Computed values

[PBEsol] W at the coincidence interface of Rh(111) with N-terminated TiN(111), one solute atom per 1.00 nm², matched at 16:13 surface cells, rotated by 13.9°, TiN strained by -0.4% and -0.4% (remark: the same calculation in r2SCAN missed its lab check; an idealized interface, with no sites tried inside the TiN): ΔW_sep per solute atom (Rice-Wang), solute on the Rh fracture surface, negative for embrittlement = 0.04 eV
[PBEsol] interfacial Sn in the Cu(111)/Ti-TiN(111) coincidence interface (Ti-terminated TiN), one solute atom per 0.66 nm², matched at 4:3 surface cells, rotated by 30°, TiN strained by -2.4% and -2.4% (remark: the same calculation in r2SCAN missed its lab check; an idealized interface, with no sites tried inside the TiN; the conductor would break within itself first): ΔW_sep per solute atom (Rice-Wang), solute on the Cu fracture surface, negative for embrittlement = -1.05 eV
[RPBE] interfacial Cl in the Ir(111)/N-TiN(111) coincidence interface (N-terminated TiN), one solute atom per 1.02 nm², matched at 16:13 surface cells, rotated by 13.9°, TiN strained by 0.8% and 0.8% (remark: the same calculation in r2SCAN missed its lab check; an idealized interface, with no sites tried inside the TiN): ΔW_sep per solute atom (Rice-Wang), solute on the Ir fracture surface, negative for embrittlement = -2.46 eV
[r2SCAN] magnesium at the Σ5 (310)[001] symmetric tilt grain boundary in bcc molybdenum, one solute atom per 0.78 nm² (remark: only its sign was checked against measurements): Rice-Wang strengthening energy per solute atom (positive = strengthening, negative = embrittling), solute in its most stable site on either fracture surface = -1.91 eV, solute-induced change in work of separation, with the solute at its most stable site on either fracture surface = -0.39 J m⁻²
[PBEsol] hcp Ru (11-24)[1-100] symmetric tilt grain boundary containing Si, one solute atom per 0.65 nm² (remark: only its sign in r2SCAN was checked against measurements): Δ(2γ_int) per solute atom in the Rice-Wang model, solute in the as-cleaved position (negative = embrittling) = -0.83 eV
[r2SCAN] interfacial Sn in the coincidence cell of Cu(111) on Ta-terminated trigonal Ta2N(0001), one solute atom per 0.72 nm², matched at 13:9 surface cells, rotated by 13.9°, Ta2N strained by -1.2% and -1.2% (remark: this method missed its lab check; an idealized interface, with no sites tried inside the Ta2N; the conductor would break within itself first): Rice-Wang embrittlement energy per solute atom, signed negative for embrittlers and positive for cohesion enhancers, solute ending up on the Ta2N fracture surface = -1.35 eV, change in work of separation per unit area, solute on the Ta2N fracture surface = -0.30 J m⁻²
[RPBE] B at the Cu Σ11 (113) symmetric tilt GB with [1-10] tilt axis (fcc), one solute atom per 0.85 nm² (remark: only its sign in r2SCAN was checked against measurements): Rice-Wang strengthening energy per solute atom (positive = strengthening, negative = embrittling), solute in its most stable site on either fracture surface = 0.43 eV
[RPBE] bismuth at the coincidence-lattice interface of copper (111) with the nitrogen-terminated (0001) face of WC-type TaN, one solute atom per 0.66 nm², matched at 4:3 surface cells, rotated by 30°, TaN strained by -0.6% and -0.6% (remark: the same calculation in r2SCAN missed its lab check; an idealized interface, with no sites tried inside the TaN; the fracture surfaces are metastable): ΔW_sep per solute atom (Rice-Wang), solute on the Cu fracture surface, negative for embrittlement = -2.21 eV